DFT results

compound; space group; system; method; remark; result
Nb2AgF12; P-1; ultrathin sheet, 1 layer; rVV10; -; work function Φ 8.68 eV
AcFBrI; -; ultrathin sheet; HISS; doubtful; IP 7.73 eV
NiCu3Ag3Zn; Amm2; -; r2SCAN; -; heat of formation 0.10 eV atom⁻¹
YPdGe2; Cmcm; -; HSE06; doubtful: it includes the strain energy of another functional's geometry; heat of formation -0.85 eV atom⁻¹
Y3ZnAl2; P4/mmm; point defect V_Al^{0}, 24-atom cell, from the pure elements; PBEsol; -; formation enthalpy 1.57 eV
TaRuFeAl; F-43m; point defect Fe_Ta^{0}, 32-atom cell, from the pure elements; PET-OMat-S (machine-learned potential); -; formation enthalpy 1.50 eV
BaTiO3(001) slab; P21/m; 6.3 Å film; vdW-DF2; doubtful: it includes the strain energy of another functional's geometry; surface energy 0.43 J m-2
TlHCl2; P21/m; ultrathin sheet, 2 layers; HSE06; -; computed band gap 4.19 eV